DFT results

r2SCAN gives tetragonal Pb₃O₄ (under uniaxial strain of -3.6% in the [110] direction) an a-axis length of 8.774 Å, a c-axis length of 6.706 Å, a crystal density of 8.829 g/cm3, a mean nearest-neighbour distance of 2.191 Å, a distance from lead to the closest atom in its first coordination shell of 2.124 Å and a distance from lead to the furthest atom in its first coordination sphere of 2.340 Å. Measurements on unstrained Pb3O4 (P42/mbc) find a density of 9.1 g/cm³ (298 K). Measurements on unstrained Pb3O4 (minium, P42/mbc) find a = 8.82, c = 6.59 Å.